First-principles data

formula  symmetry  case  method  remark  substitutional energy [eV]
Ti2HgCl4  P-1  Se substituting for Cl (site 2 of 2), 1 in 16  SevenNet-0 (machine-learned potential)  doubtful: it includes the strain energy of another functional's geometry  0.60
W2Ti3V3Si8  Pmm2  Mo substituting for W (next to 6 Si, 2 Ti and 4 W), 1 in 4  HSE06  -  -0.42
In$_{3}$GaAl$_{2}$Sb$_{6}$  P2  Hg-on-In substitution ($\mathrm{Hg_{In}}$) (site 1 of 2), 1 in 6  r2SCAN+D3(BJ)-ATM  -  1.03
HfZr4MoN6  P3m1  C substituting for N (site 4 of 6), 1 in 24  vdW-DF2  doubtful: it includes the strain energy of another functional's geometry  1.62
CdZnSeTe  I2$_{1}$2$_{1}$2$_{1}$  Sb-on-Se substitution ($\mathrm{Sb_{Se}}$) (site 2 of 2), 1 in 8  HSE06  doubtful: it includes the strain energy of another functional's geometry  2.24
Ga3Al2P2As3  Cm  Zn substituting for Al (site 2 of 2), 1 in 6  mBEEF  doubtful: it includes the strain energy of another functional's geometry  1.61
WRh$_{3}$  P6$_{3}$/mmc  Mo-on-W substitution ($\mathrm{Mo_{W}}$), 1 in 6  HSE06  -  0.19
AuCu6Sn5  P-6m2  Pt substituting for Cu (site 1 of 3), 1 in 18  r2SCAN+rVV10  doubtful  -1.28